Formula; Symmetry; Theory; Result
Be2SrSi2O7; Pmn21; G0W0 with spin-orbit coupling; calculated bandgap 8.88 eV
Ti5Si2P2; Cmce; DFT-PBEsol; ΔH_f -1.10 eV/atom
GaSiAsSe; P-6m2; DFT-HSE06; calculated bandgap 1.32 eV
Pt3CaO6; C2/m; DFT-r2SCAN; "r2SCAN-BTE κ_l ∥ a at 300 K 23.09 W/m-K; phonon thermal conductivity along b at 300 K from r²SCAN Boltzmann transport calculations 27.61 W/m-K; phonon thermal conductivity along the c axis at 300 K from r2SCAN Boltzmann transport calculations 10.07 W/m-K; MFP below which phonons contribute 50% of κ_lat at 300 K (r²SCAN, BTE) 72.6 nm; κ_L (avg., isotopically pure, 300 K, r2SCAN-BTE) 19.21 W/m-K; r2SCAN BTE 4ph share of heat-carrying phonon scattering at T = 300 K 5.1 %"